GGA-PBEsol predicts that MnCo4Al5 in P4/mmm has an enthalpy of formation of -0.55 eV per atom. AM05 gives Ga4NAs2P in R3m an average DOS within approximately ±0.2 eV of the Fermi level of 0.063 states/eV per atom. PET-MAD-S 1.6+D3(BJ) (machine-learned potential) gives C18H10Cl2N2O4 in P2_1/c (at 2 gigapascals) a wavenumber of the lowest-lying optical phonon at the Brillouin zone centre (negative if imaginary) of 50.36 cm-1. PET-OMat-S (machine-learned potential) predicts that stannite Cu2CdGeSe4 ((001) in-plane biaxial strain of -2%) has an E_strain of 4.058 meV per atom and an average in-plane normal stress (+ tensile, − compressive) of -1.418 GPa. GAM predicts that HgMg3S4 in R3m has a m_h* (harmonic average over directions) of 0.585 m₀, a polycrystalline shear modulus in the Voigt-Reuss-Hill approximation of 20.93 GPa, a VRH Young's modulus of 55.32 GPa, a second-order elastic constant C11 of 86.26 GPa and a second-order elastic constant C12 of 37.20 GPa. TASK gives Sr3TiFe2O9 in P4/mmm (+0.8% axial strain in the [110] direction) a calculated band gap E_g of 0.00 eV. sX-LDA predicts that TeAsI in C2/m has a V/N of 30.0 Å3/atom. HSE gives Nb4Zn3 in P6/mmm a V/N of 16.0 Å3/atom. rev-vdW-DF2 predicts that Mg2CdI6 in C2/m (remark: doubtful) has a m_h* (harmonic average over directions) of 0.746 m₀. SevenNet-0 (machine-learned potential) gives Y2Ni4AlGe3 in P-4m2 a second-order elastic constant C44 of 35.94 GPa, a Poisson's ratio ν_H in the Hill approximation of 0.380, a longitudinal wave velocity of the polycrystalline aggregate of 4.774 km/s, a transverse acoustic velocity v_T in polycrystalline form of 2.103 km/s and a Debye temperature Θ_D from the average sound velocity of 280.4 K. PET-OMat-S (machine-learned potential) gives Ag2CoNiAl4 in P4mm a bulk modulus B of 113 GPa. r²SCAN gives YPd2 in Fd-3m a volumetric mass density of 8.931 g/cc.